Simulation summary

Q: What does LDA on r²SCAN+rVV10 geometries give for a shorted capacitor of wurtzite Al0.67Sc0.33N (0001) between Si-ended CoSi2(111) electrodes (8 cation planes thick, ordered alloy with zigzag chains of the rarer cation, fluorite-type CoSi2 strained to fit the film, abrupt single-domain model, polarized from bottom to top, with one N vacancy in the outermost layer at the top interface, one per 83 Å², neutral cell) (remark: not checked against measurements; an electrode reconstructed)?
A: The vacancy formation energy (relative to N2 at 0 K, uncorrected) is 3.71 eV.

Q: What does PBEsol on r²SCAN+rVV10 geometries give for a shorted Hf₀.₅Zr₀.₅O₂-based FeCAP (Pca21 phase, (111) orientation) with Ir(111) electrodes (6 cation planes thick, ordered alloy, fcc Ir strained to fit the film, abrupt single-domain model, polarization counted from cubic fluorite, polarized from bottom to top, with one O vacancy just above cation plane 4 from the bottom (by its place in the cubic fluorite), on a site that is threefold in the bulk, one per 45 Å², neutral cell) (remark: not checked against measurements; includes a local reversal of the film's polarization; the defect may be spread over several sites; includes a change in the film far from the defect; includes a slide or shear of the stack)?
A: The vacancy formation energy (relative to O2 at 0 K, uncorrected) is 3.74 eV.